reaction SF4Br(g) → SF4(g) + Br(g); ωB97M-V//ωB97X-D3(BJ) (remark: not checked against measurements; a species has a lower, rearranged form; the neutral has a lower form); dissociation energy at 0 K -0.88 eV
gas-phase reaction MnCp(CO)2(thf) → MnCp(CO)(thf) + CO, thf: tetrahydrofuran; ωB97M-V//PBE0-D3(BJ) (remark: this method missed its lab check; unsure, as CCSD(T) disagrees; a ground state's spin is unsure); enthalpy of bond dissociation at 298 K 125.6 kJ/mol; Gibbs free energy change of the reaction at 298 K and 1 bar 61 kJ/mol; Gibbs free energy change of the reaction at 500 K and 1 bar 18 kJ/mol; Gibbs free energy change of the reaction at 700 K and 1 bar -25 kJ/mol
gaseous Ta(NEtMe)3, name: tris(ethylmethylamido)tantalum; B2GP-PLYP-D3(BJ)//ωB97X-D3(BJ); singlet-to-triplet electronic energy change 0.30 eV
a parallel bilayer of BN midway between Ab Bc and Ab Ca stacking, at +2% biaxial strain, sites lettered from the bottom, anions in capitals; HSE06-D3(BJ) on r2SCAN+rVV10 geometries (remark: not checked against measurements; sensitive to the layer spacing, which this method didn't relax); energy relative to Ab Bc stacking 3.87 meV per unit cell